{"formula": "gaseous titanium tetraiodide (TiI4)", "case": "I atom (bonded to Ti; one of 4 alike), isolated molecule", "xc": "r2SCAN ΔSCF on r2SCAN+rVV10 geometries", "I 3d5/2 core ionization energy (vacuum-level reference, calibrated using one measured peak) [eV]": 626.15, "I 3d5/2 binding energy shift relative to I bonded to H in gas-phase HI [eV]": -1.41, "I 3d5/2 BE shift, initial-state part (reference: I bonded to H in gas-phase HI) [eV]": 0.05, "I 3d5/2 BE shift due to final-state effects, referenced to I bound to H in HI vapor [eV]": -1.46}
{"formula": "amorphous In-Zn-O with In:Zn = 1:1", "case": "O atom (bonded to 4 Zn; 2.44 Å from the defect) at interstitial H (charge -1; as a hydroxyl; nearest metals Zn at 2.4 Å, Zn at 2.6 Å, Zn at 2.7 Å, Zn at 2.7 Å and Zn at 2.9 Å)", "xc": "DFT (r2SCAN)", "remark": "such values missed their lab check; a learned potential made the glass; it may ionize in a larger cell; metals trap two of the electrons, and in HSE06 such forms are almost never as stable as charge +1; includes a lasting rearrangement of the glass", "¹⁷O quadrupolar coupling constant C_Q [MHz]": 2.09, "asymmetry parameter η of the electric field gradient tensor": 0.19}
{"formula": "clean Ge(001)-(2×1) surface", "case": "reaction Ge2H6(g) → Ge2H5* + H* (dissociative adsorption) at the two atoms of one dimer (bare Ge and bare Ge), 2.56 nm² cell", "xc": "RPBE//r2SCAN+rVV10", "remark": "r2SCAN+rVV10 missed its lab check on barriers", "activation barrier relative to the adsorbed state [eV]": 0.57, "ETS − E(separated reactants) [eV]": 0.76, "reverse barrier [eV]": 1.65, "overall reaction barrier, maximum energy rise from any state to a subsequent state [eV]": 0.76}
{"formula": "4H-SiC (P63mc) with Al on 0.781% of the Si sites (3.8×10²⁰ cm⁻³)", "case": "periodic array of neutral dopants, site beside 4 C (hexagonal), at the undoped r2SCAN lattice, site symmetry 3m, no spin-orbit coupling", "xc": "LAK on r2SCAN geometries", "remark": "not checked against measurements; another form is close in energy, and other methods may prefer it", "E_VBM − EF of the pure host at equal hole concentration with a homogeneous compensating background charge [eV]": 0.087}
{"formula": "low-density amorphous InGaZnO₄ (5.53 g/cm³)", "case": "O atom (bonded to 1 In, 1 Ga and 1 Zn; 2.93 Å from the defect) at an O vacancy holding one H (charge +1; as H on metal; the missing O was bonded to 3 Ga and 1 Zn; nearest metals Ga at 2.1 Å, Zn at 2.2 Å, Ga at 2.4 Å, Ga at 2.5 Å and Ga at 3.1 Å)", "xc": "DFT (r2SCAN)", "remark": "not checked against measurements; a learned potential made the glass; the structure isn't a minimum in HSE06; without the cell's charged background, about 0.2 eV higher per unit of positive charge; with the core hole its sign may differ", "O 1s binding energy shift in the initial-state approximation, relative to the O mean in the pristine film [eV]": -0.01, "initial-state ΔBE(O 1s) vs. the same atom without the defect [eV]": 0.21}
{"formula": "4H-CSi", "case": "cobalt on the silicon site, 4H polytype, charge -2, spin 3/2, on the hexagonal site of Si, about C3v symmetry, nucleus: Si with 4 C at 1.82 to 1.91 Å, 3.07 Å from the atom with the most spin, mean of 6 alike", "xc": "r2SCAN on HSE06 geometries", "atomic spin population (Voronoi partitioning) [electrons]": 0.016}
{"formula": "hexagonal La₂O₃", "case": "tin on the lanthanum site, charge -1", "xc": "DFT (r2SCAN)", "remark": "such values missed their lab check", "initial-state O 1s core-level binding energy shift relative to the pristine crystal for an atom 2.2 Å from the defect center [eV]": 0.07, "O 1s ΔBE (initial state, defective minus perfect crystal, 3-atom average at 2.3 Å from the defect center) [eV]": -0.05, "initial-state O 1s core-level binding energy shift relative to the pristine crystal for an atom 3.1 Å from the defect center [eV]": -0.34, "O 1s ΔBE (initial state, defective minus perfect crystal, 2-atom average at 3.2 Å from the defect center) [eV]": -0.33, "initial-state O 1s core-level binding energy shift relative to the pristine crystal for an atom 3.8 Å from the defect center [eV]": -0.09, "initial-state O 1s core-level binding energy shift relative to the pristine crystal for an atom 5.5 Å from the defect center [eV]": -0.13}
{"formula": "doubly H-occupied O vacancy in amorphous indium gallium zinc oxide (In:Ga:Zn = 1:1:4)", "xc": "DD-PBE0", "remark": "a learned potential made the glass; not checked against measurements", "standard deviation of the (+2/0) charge transition level over sites [eV]": 0.21, "standard deviation of the (+2/0) charge transition level over sites, after any downhill hop in each charge state [eV]": 0.22}